Formula	Space group	System	Functional	Remark	Result
cubic RhAl	Pm-3m	Cu(Al) defect	optB86b-vdW on r2SCAN geometries	not checked against measurements	Cu impurity formation energy, referenced to bulk Cu and bulk Al 1.31 eV
hexagonal MoC	P-6m2	Si(Mo) defect, Δμ_i ≤ 0 and vacancy E_f ≥ 0 as the only bounds on the rich limits, no limits from other compounds	r2SCAN	not checked against measurements	solution energy of Si under Mo-rich conditions, relative to bulk Si 4.13 eV; solution energy of Si under C-rich conditions, relative to bulk Si 3.70 eV
W2N	I41/amd	Fe on W's site	r2SCAN	not checked against measurements; the host's order may not be its lowest; the ideal crystal is unstable in this method	Fe impurity formation energy, referenced to bulk Fe and bulk W -0.18 eV
tetragonal Ta4N5	I4/m	Cd(Ta) defect, Δμ_i ≤ 0 and vacancy E_f ≥ 0 as the only bounds on the rich limits, no limits from other compounds	PBEsol on r2SCAN geometries	not checked against measurements	solution energy of Cd under Ta-rich conditions, relative to bulk Cd 5.19 eV; solution energy of Cd under N-rich conditions, relative to bulk Cd 2.36 eV
cubic Mo3Si	Pm-3n	Ge(i) defect	r2SCAN	not checked against measurements	Ge defect formation energy (reference: elemental bulk Ge) 6.56 eV
hexagonal TaN	P-62m	Ti(Ta) defect, energetically preferred site among the inequivalent ones	RPBE on r2SCAN geometries	not checked against measurements; may not be converged with the cell's size	Ti impurity formation energy, referenced to bulk Ti and bulk Ta -1.37 eV
an extra Hf atom in amorphous Ta50C25N25	-	relaxed from the largest voids, mean over sites	RPBE on r2SCAN geometries	not checked against measurements; a learned potential made the glass	solution energy with respect to elemental bulk Hf -0.87 eV
tetragonal Ti2CN	I4_1/amd	Ni(i) defect, ordered alloy	PBEsol on r2SCAN geometries	not checked against measurements	Ni defect formation energy (reference: elemental bulk Ni) 5.24 eV
ScAl	Pm-3m	Ca on Sc's site	r2SCAN	not checked against measurements	Ca impurity formation energy, referenced to bulk Ca and bulk Sc 0.90 eV
orthorhombic IrSi	Pnma	Ag(i) defect	RPBE on r2SCAN geometries	not checked against measurements; it pushes an atom of Ir off its site	Ag defect formation energy (reference: elemental bulk Ag) 2.72 eV
TiTaN2	I41/amd	Au on N's site, an ordered alloy	RPBE on r2SCAN geometries	not checked against measurements	E_sol(Au) vs. bulk Au and N2 6.66 eV
Nb2N	P-31m	Na on Nb's site, rich limits set by the pure elements or spontaneous vacancies, ignoring other compounds	optB86b-vdW on r2SCAN geometries	not checked against measurements	solution energy of Na under Nb-rich conditions, relative to bulk Na 2.64 eV; solution energy of Na under N-rich conditions, relative to bulk Na 1.06 eV
tetragonal Ru2Al3	I4/mmm	Ag(Ru) defect	r2SCAN	not checked against measurements	Ag impurity formation energy, referenced to bulk Ag and bulk Ru 1.60 eV
hexagonal HfB2	P6/mmm	Co(B) defect	PBEsol on r2SCAN geometries	not checked against measurements; may not be converged with the cell's size	Co impurity formation energy, referenced to bulk Co and bulk B 2.74 eV
orthorhombic RhSi	Pnma	C(i) defect, most favorable site, C coordination: 3 Si + 2 Rh, host Si off-lattice, referenced to CH4 with H2 as product	r2SCAN	not checked against measurements	energy of solution ΔE_sol (ZPE not included) 4.57 eV; ZPE-corrected solution energy 4.02 eV
cubic PtAl2	Fm-3m	Ag(Pt) defect, Δμ_i ≤ 0 and vacancy E_f ≥ 0 as the only bounds on the rich limits, no limits from other compounds	optB86b-vdW on r2SCAN geometries	not checked against measurements	solution energy of Ag under Pt-rich conditions, relative to bulk Ag 2.51 eV; solution energy of Ag under Al-rich conditions, relative to bulk Ag -0.14 eV
cubic RuSi	Pm-3m	Mn(Si) defect	RPBE on r2SCAN geometries	not checked against measurements; may not be converged with the cell's size	Mn impurity formation energy, referenced to bulk Mn and bulk Si 0.40 eV
interstitial Ta in amorphous Si2N2O	-	in charge state +1, E_F = (E_VBM + E_CBM)/2, averaged over the most favourable site per cell	r2SCAN+rVV10 on r2SCAN geometries	not checked against measurements; a learned potential made the glass; the guest binds to a flaw of the glass in some cells; the glass settled further in some cells	solution energy with respect to elemental bulk Ta 1.68 eV; solution energy relative to a free tantalum atom -6.62 eV
Ta2AlC	P63/mmc	Pd on C's site	PBEsol on r2SCAN geometries	not checked against measurements	solution energy of Pd relative to bulk Pd and diamond 7.05 eV
cubic TiC	Fm-3m	Cl(i) defect, lowest-energy site, Cl referenced to gas-phase Cl2	RPBE on rescaled r2SCAN geometries	not checked against measurements; the lowest interstitial has a host atom off its site, which may take a high barrier to reach	energy of solution ΔE_sol (ZPE not included) 3.89 eV; solution energy including r2SCAN zero-point energy 3.94 eV
trigonal V2N	P-31m	Sn(V) defect, Δμ_i ≤ 0 and vacancy E_f ≥ 0 as the only bounds on the rich limits, no limits from other compounds	optB86b-vdW on r2SCAN geometries	not checked against measurements	solution energy of Sn under V-rich conditions, relative to bulk Sn 4.34 eV; solution energy of Sn under N-rich conditions, relative to bulk Sn 2.70 eV
hexagonal Ti2AlC	P6_3/mmc	Ir(i) defect	RPBE on r2SCAN geometries	not checked against measurements	Ir defect formation energy (reference: elemental bulk Ir) -0.25 eV